Calculated properties

amorphous Ga-Zn-O with Ga:Zn = 5:1, Ga atom (with a share of the trapped electrons; neighbours O at 1.84, 1.84 and 1.87 Å; nearest metal Ga at 2.39 Å; 1.76 Å from the defect) at an O vacancy with one H 2.2 Å away (charge -1; as H on metal; the missing O was bonded to 2 Ga and 1 Zn; the metals nearest to the vacant site are Ga at 1.6 Å, Ga at 1.7 Å, Zn at 2.4 Å, Ga at 3.0 Å and Ga at 3.1 Å) by HSE06 ΔSCF on r2SCAN geometries (remark: not checked against measurements; a learned potential made the glass; metals trap two of the electrons; without the cell's charged background, about 0.2 eV higher per unit of positive charge) → ΔBE(Ga 2p) relative to the Ga mean in the defect-free film -0.73 eV
amorphous Ga-Zn-O with Ga:Zn = 2:1, Ga atom (neighbours O at 1.83, 1.88 and 1.90 Å; H at 1.56 Å; nearest metal Ga at 3.00 Å; 1.56 Å from the defect) at interstitial H (charge -1; as H on metal; nearest metals Ga at 1.6 Å, Ga at 2.7 Å, Zn at 3.0 Å, Zn at 3.0 Å and Ga at 3.1 Å) by r2SCAN ΔSCF (remark: not checked against measurements; a learned potential made the glass; usually not the lowest form at this charge; without the cell's charged background, about 0.2 eV higher per unit of positive charge) → ΔBE(Ga 2p) relative to the Ga mean in the defect-free film -0.47 eV
amorphous In-Ga-O with In:Ga = 2:1, Ga atom (with a share of the trapped electrons; neighbours O at 1.86, 1.90, 2.04 and 2.17 Å; nearest metal In at 2.71 Å; 1.86 Å from the defect) at an O vacancy with one H 2.8 Å away (charge -1; as H on metal; the missing O was bonded to 2 In and 2 Ga; the metals nearest to the vacant site are In at 1.8 Å, Ga at 1.9 Å, In at 2.2 Å, Ga at 2.5 Å and Ga at 3.6 Å) by HSE06 ΔSCF on r2SCAN geometries (remark: not checked against measurements; a learned potential made the glass; metals trap two of the electrons, and in HSE06 such forms are almost never as stable as charge +1; includes a lasting rearrangement of the glass; without the cell's charged background, about 0.2 eV higher per unit of positive charge) → ΔBE(Ga 2p) relative to the Ga mean in the defect-free film -0.48 eV
amorphous In-Ga-O with In:Ga = 1:5, Ga atom (with a share of the trapped electrons; neighbours O at 1.94, 1.98, 2.04 and 2.10 Å; nearest metal Ga at 2.55 Å; 1.72 Å from the defect) at an O vacancy (charge 0; the missing O was bonded to 3 Ga; nearest metals Ga at 1.4 Å, Ga at 1.7 Å, Ga at 2.8 Å, Ga at 3.1 Å and Ga at 3.3 Å) by r2SCAN ΔSCF (remark: not checked against measurements; a learned potential made the glass; includes a lasting rearrangement of the glass) → ΔBE(Ga 2p) relative to the Ga mean in the defect-free film -0.26 eV
β-Ga2O3, nearest-neighbor Be_Ga–V_O pair, charge -1, on the O site with 3 Ga at 1.84 to 1.94 Å and the Ga site with 6 O at 1.94 to 2.07 Å, atom: Ga with 3 O at 1.90 to 1.95 Å and 1 Ga at 2.43 Å, 1.6 Å from the defect by PBEsol ΔSCF on r2SCAN geometries (remark: such values missed their lab check, which had only other elements) → Ga 2p binding energy shift with respect to the corresponding site in the pristine bulk -0.73 eV, Ga 2p core-level shift with respect to the site-averaged pristine bulk value -0.66 eV